Computed values

amorphous SiO$_{2}$ film surface with an areal OH density of 4.1/nm², reaction [C4H12NSi]* + Ru(chd)(CO)3 → [C4H12NSi]Ru(chd)(CO)2* + CO (Ru(chd)(CO)3 = tricarbonyl(1,3-cyclohexadiene)ruthenium) at a full inhibitor layer of bis(dimethylamino)dimethylsilane (bound by SiMe2(NMe2)2 + H* → SiC4H12N* + C2H7N; 2.1 per nm²), less one molecule per cell,, 1.45 nm² periodic slab, gas held at 10 Pa
functional: transition-state theory on optB88-vdW//r2SCAN+rVV10
remark: not checked against measurements; an unconfirmed saddle; one patch of a glass that a learned potential made; the reference layer relaxed to a lower form; the slab has a lower form; with estimated vibrations
base-10 logarithm of the unimolecular rate constant from the adsorbed state in s⁻¹ at 250 °C: -5.0

amorphous Si$_{3}$N$_{4}$ surface with 4.3 NH$_{2}$ nm⁻² and 4.3 NH nm⁻², reaction N-H* + Ru(tmm)(CO)3 → N-Ru(CO)3(tmm·H)* (Ru(tmm)(CO)3 = tricarbonyl(trimethylenemethane)ruthenium) at a full inhibitor layer of methanesulfonic acid (bound by MeSO3H + NH2* → CH3SO3* + NH3; 3.4 per nm²), 1.16 nm² periodic slab, gas held at 10 Pa
functional: transition-state theory on ωB97M-V//r2SCAN+rVV10
remark: not checked against measurements; a higher saddle may lie on the way; from a constrained structure, not a true saddle; its edge-sharing tetrahedra may be unusually reactive; one patch of a glass that a learned potential made; the slab has a lower form; the true top may be higher; with estimated vibrations
base-10 logarithm of the unimolecular rate constant from the adsorbed state in s⁻¹ at 250 °C: -15.4